With r²SCAN+rVV10, we obtain for ClF3 adsorbate on a substrate-free WS2 monolayer (non-dissociative adsorption, θ = 0.72 nm⁻²) a sum of the net atomic Bader charges over the adsorbate of -0.15 e and a ΔE_vac on adsorption of 0.41 eV.

Calculations on atomic H adsorbed on Ni/Si-terminated NiSi(111) precovered with 7.8 Ni per nm² (1.16 nm² cell) with rev-vdW-DF2 yield a Bader net charge Q_ads of -0.24 e, a work function shift upon adsorption of 0.08 eV and a highest-frequency harmonic mode of the adsorbate of 1383 cm⁻¹.

Calculations on N2O adsorbed on O-precovered Ru(0001) with 9.8 O atoms per nm² (lateral cell area: 1.02 nm²) with rev-vdW-DF2 yield a Bader net charge Q_ads of -0.04 e, a work function shift upon adsorption of -0.42 eV and a highest-frequency harmonic mode of the adsorbate of 2325 cm⁻¹.

Calculations on SiHI2 adspecies on the Si termination of Mo5Si3(110) with rev-vdW-DF2 yield a Bader net charge Q_ads of -0.35 e, a work function change upon adsorption at one adsorbate per 1.01 nm² of 0.25 eV and a highest-frequency harmonic mode of the adsorbate of 1456 cm⁻¹.

With r²SCAN+rVV10, we obtain for SiH3(NMe2) adsorbed on α-cristobalite SiO2(101) with 4.9 Cl per nm² (non-dissociative adsorption, θ = 0.61 nm⁻²) a sum of the net atomic Bader charges over the adsorbate of 0.01 e and a ΔE_vac on adsorption of -0.11 eV.

With r²SCAN+rVV10, we obtain for GaEt3 adsorbed on bare Ta(110) (coverage 0.81 per nm², intact) (remark: at best metastable, as a reacted form is lower in r2SCAN+rVV10) a sum of the net atomic Bader charges over the adsorbate of -0.86 e and a Δφ upon adsorption of -0.85 eV.

Calculations on AlH3(N(CH3)3) on Al/Rh-terminated RhAl(110) with 3.0 PF3 nm⁻² preadsorbed (lateral cell area: 1.01 nm²) with rev-vdW-DF2 yield a Bader net charge Q_ads of 0.61 e, a work function shift upon adsorption of -1.81 eV and a highest-frequency harmonic mode of the adsorbate of 3081 cm⁻¹.

Calculations on Ti(NMe2)4 adsorbed on bare bixbyite In2O3(111) (non-dissociative adsorption, θ = 0.56 nm⁻²) with r²SCAN+rVV10 yield a sum of the net atomic Bader charges over the adsorbate of 0.18 e and a ΔE_vac on adsorption of -0.84 eV.

Calculations on Mo((CH3)3CN)2(N(CH3)2)2 adsorbed on Mo(110) precovered with 2.3 (CH3)3CN per nm² (lateral cell area: 1.75 nm²) with rev-vdW-DF2 yield a Bader net charge Q_ads of -0.85 e and a work function shift upon adsorption of -0.71 eV.

Calculations on CH3 adsorbed on Al/Ir-terminated IrAl(110) precovered with 7.8 CH3 per nm² (1.02 nm² cell) with rev-vdW-DF2 yield a Bader net charge Q_ads of -0.20 e, a work function shift upon adsorption of -0.20 eV and a highest-frequency harmonic mode of the adsorbate of 3090 cm⁻¹.

With r²SCAN+rVV10, we obtain for SiH3(NMe2) adsorbed on Ge(110), with one H on each top Ge atom (non-dissociative adsorption, θ = 0.74 nm⁻²) a sum of the net atomic Bader charges over the adsorbate of 0.00 e and a ΔE_vac on adsorption of -0.12 eV.

With rev-vdW-DF2, we obtain for CH2OH on (111)-oriented iridium with a preadsorbed MeCp density of 1.9 × 10¹⁴ cm⁻² (lateral cell area: 1.61 nm²) a Bader net charge Q_ads of -0.16 e, a work function shift upon adsorption of -0.11 eV and a highest-frequency harmonic mode of the adsorbate of 3436 cm⁻¹.